Calculated properties

Task: estimate the EAM (force field) result for Au3Ag2Cu2Al2 in P3m1 (at 6 GPa).
Answer: mean atomic volume 15.2 Å³ per atom

Task: estimate the DFT-PBE result for Hf₄GeAlC₂ in P-6m2, hexagonal.
Answer: mean atomic volume 16.3 Å³ per atom

Task: estimate the AM05 result for NiCrO₂ in P3m1, trigonal.
Answer: net magnetic moment μ 1.11 μB/atom

Q: What does DFT-PBE give for Bi2RuFeO6 in Pmm2 (remark: doubtful)?
A: The lattice constant a is 3.807 angstrom, the cell parameter along the b axis is 7.653 angstrom, the cell length c is 4.792 angstrom, the ρ is 7.980 g/cc and the mean nearest-neighbour (NN) spacing is 2.000 angstrom.

Task: estimate the PET-OMat-S (machine-learned potential) result for WHfGe₂Si₂ in C2, monoclinic (remark: without LO-TO splitting).
Answer: ω_max(Γ) 372 1/cm

Q: What does PBE+D3(BJ) give for SnSi₃CGe₃ in Cm, monoclinic ((100) plane strained biaxially by +1.5%)?
A: The calculated E_gap is 0.00 eV.

Task: estimate the DFT (LDA) result for rock-salt YSe in Fm-3m.
Answer: DOS near E_F (about ±0.2 eV) 0.475 states/eV per atom and mean magnitude of the group velocity on the Fermi surface 8.729 10⁵ m/s

Q: What does DFT-PBEsol give for LuCaKH₆ in P-6m2, hexagonal?
A: The mean atomic volume is 11.4 Å³ per atom.